Computed values

We ran RPBE//rev-vdW-DF2 on the reaction TiCpCl3* → Ti(cyclo[CCHCHCHCH])Cl3* + H* on Al-terminated Al3Ti(110) precovered with 5.0 C2H5 per nm² (1.4 nm² cell) (remark: the layer rearranges into a higher form than its reference, and a lower one may exist) and found that its energy of the transition state relative to the gas-phase reactant is 4.27 eV. When CH3OH* → CH2OH* + H* on Ir(111) already carrying 9.7 × 10¹⁴ O adatoms/cm² (1.03 nm² cell) is calculated with r2SCAN+rVV10//rev-vdW-DF2 (remark: the same calculation in rev-vdW-DF2 missed its lab check on clean surfaces' barriers; the barrier may be too high, as the path starts above the reactants' lowest state; the layer rearranges into a higher form than its reference, and a lower one may exist; the search may have missed a lower arrangement of the layer), the energy of the transition state relative to the gas-phase reactant is 0.55 eV and the energy of the transition state less that on the clean surface, both relative to the gas is 0.70 eV.